Computed values

gaseous SiBr2, name: dibromosilylene / ωB97M-V//ωB97X-D3(BJ) / Br 4p contribution to the orbital from which the electron is removed in vertical ionisation: 47 % / Si 3s contribution to the orbital from which the electron is removed in vertical ionisation: 28 % / Si 3p contribution to the orbital from which the electron is removed in vertical ionisation: 22 % / rms radius of the hole orbital for vertical ionization: 2.0 Å
a-InGaZnO (In:Ga:Zn = 3:1:2), Ga atom (bonded to 4 O at 1.80 to 1.88 Å), defect-free, melt-quenched sample 5 / HSE06 on r²SCAN geometries (remark: such values missed their lab check; a learned potential made the glass) / quadrupole interaction constant C_Q of the ⁷¹Ga nucleus: 16.1 MHz
isolated system of one neutral ruthenium atom and one neutral platinum atom, most stable electronic state found, E = 0 for the dissociated atoms / scalar-relativistic MP2 (remark: not checked against measurements; lacks spin-orbit coupling, which matters here; far from CCSD(T), as second order isn't enough) / interatomic potential at 1.6 Å: 9.454 eV
a single Cu adatom on bare GaN(10-10) / transition-state theory on PBEsol with r²SCAN+rVV10's prefactor (remark: the same calculation in r2SCAN+rVV10 missed its lab check on barriers) / hopping rate per path in the easiest direction at 25 °C: 330 s⁻¹ / hopping rate per path in the easiest direction at 100 °C: 38000 s⁻¹ / hopping rate per path in the easiest direction at 250 °C: 8.4e+06 s⁻¹ / hopping rate per path in the easiest direction at 400 °C: 1.7e+08 s⁻¹
the aqueous equilibrium [Au(H2O)4]³⁺ + C3H4N2 ⇌ [Au(C3H4N2)(H2O)3]³⁺ + H2O, ligand, in any protonation state: imidazole / DLPNO-CCSD(T)/CBS//B3LYP-D4 plus ωB97M-V/SMD solvation with no outer waters (remark: the same calculation in ωB97M-V/SMD missed its lab check; the method's mean absolute error on like measurements is 9.5 log units) / log₁₀ K_bind (25 °C): 22.2
N occupying the oxygen site in a-Ga₂O₃, site: O, original bonds: O–Ga 1.86 Å, O–Ga 1.89 Å, O–Ga 1.96 Å / r2SCAN (remark: a learned potential made the glass; not checked against measurements, and a related check on crystals missed; a single hole may be bound too weakly; one site in one model) / donor ionization energy (+1/0): 1.95 eV / transition level ε(0/-1) measured down from the CBM: 1.22 eV / transition level ε(+1/0) measured from the VBM: 0.46 eV / acceptor ionization energy (0/-1): 1.19 eV
reaction Ru(cod)(CO)* → Ru(CO)* + cod* on Ru(0001), cod: 1,5-cyclooctadiene / optB88-vdW//rev-vdW-DF2 (remark: the same calculation in rev-vdW-DF2 missed its lab check; the barrier may be too low, as DFT didn't follow the whole path; DFT didn't follow the whole path) / ETS − EIS, with the adsorbed reactant as initial state: 1.37 eV
4H-SiC (space group P63mc), F on C's site next to a vacancy of Si, 4H polytype, charge -2, spin 1/2, on the hexagonal site of Si and the quasi-cubic site of C, about C1 symmetry, nucleus: Si with 4 C at 1.84 to 1.89 Å, 1.84 Å from the atom with the most spin / HSE06 (remark: the isotropic part lacks core polarization) / smallest-magnitude principal value of the ²⁹Si hyperfine tensor: 30.7 MHz / ²⁹Si principal hyperfine coupling constant (intermediate in magnitude): 31.3 MHz / ²⁹Si A-tensor eigenvalue of greatest magnitude: 33.5 MHz
P substitution for Si at the (011) TB in MnP-type NiSi, ground-state solute position, one solute per 0.66 nm² of boundary / r2SCAN / nearest Ni neighbor distance of the P solute: 2.18 Å / nearest Si neighbor distance of the P solute: 2.64 Å / Bader charge of the P solute: -0.34 e / Voronoi volume of the P solute: 12.0 Å³
*CH₃N(CH₂)NH₂ → *CH₃N(CH)NH₂ + *H over Co(0001) / RPBE//rev-vdW-DF2 / ETS − EIS, with the adsorbed reactant as initial state: 0.61 eV
Ag_Al in CuAl₂(001) (θ phase, Al termination, depth 4.7 Å) / BEEF-vdW on rescaled rev-vdW-DF2 geometries (remark: the same calculation in rev-vdW-DF2 missed its lab check on pure metals) / substitution energy of Ag for Al relative to bulk Ag and bulk Al: 0.48 eV
sinoite (Si₂N₂O), H interstitial (Hᵢ), q = -1 / r2SCAN (remark: such values missed their lab check; the frozen core may make Si's shifts 10 to 20% too large) / initial-state ΔBE(Si 2p) vs. defect-free crystal (single atom at r = 4.8 Å from defect center): -0.90 eV
amorphous In-Ga mixed oxide with a molar In-to-Ga ratio of 3:1, O atom (neighbours Ga at 1.91 Å (which has 5 O), In at 2.09 Å (5 O), In at 2.35 Å (6 O), In at 2.40 Å (6 O); 2.88 Å from the defect) at an O vacancy (charge +2; the missing O was bonded to 2 In and 1 Ga; nearest metals In at 2.1 Å, Ga at 2.4 Å, In at 2.8 Å, In at 3.1 Å and In at 3.5 Å) / HSE06 ΔSCF on r²SCAN geometries (remark: not checked against measurements; a learned potential made the glass; includes a lasting rearrangement of the glass; without the cell's charged background, about 0.2 eV higher per unit of positive charge) / O 1s core-level shift (CLS) from the mean O binding energy in the pristine film: 0.12 eV
the aqueous conversion of [InCl(OH)(H2O)4]⁺ (octahedral, singlet) to [InCl(OH)(H2O)5]⁺ (pentagonal bipyramidal, singlet), balanced by liquid water / ωB97M-V/SMD//B3LYP-D4 with 12 explicit outer waters and a learned potential's vibrations (remark: not checked against measurements; unsure by about 10 kJ/mol) / standard Gibbs energy change at 25 °C: 36.0 kJ mol⁻¹
amorphous In-Ga-Zn oxide (In:Ga:Zn = 3:1:1), O atom (neighbours In at 2.15 Å (which has 5 O), In at 2.17 Å (4 O), In at 2.24 Å (5 O), In at 2.43 Å (7 O); 2.84 Å from the defect) at an O vacancy holding two H (charge 0; as two H on metals; the missing O was bonded to 3 In; nearest metals In at 2.0 Å, In at 2.2 Å, In at 2.5 Å, Zn at 2.6 Å and In at 3.6 Å) / LAK ΔSCF on r²SCAN geometries (remark: not checked against measurements; a learned potential made the glass) / O 1s core-level shift (CLS) from the mean O binding energy in the pristine film: 0.11 eV
Ir self-diffusion along the Σ3 (111)[1-10] symmetric tilt grain boundary in fcc Ir / RPBE (remark: the same calculation in r2SCAN missed its lab check) / sum of migration energy along [11̄0] and any defect formation energy: 3.39 eV / sum of migration energy along [112̄] and any defect formation energy: 3.39 eV / activation energy in the easiest direction minus the bulk value: -0.68 eV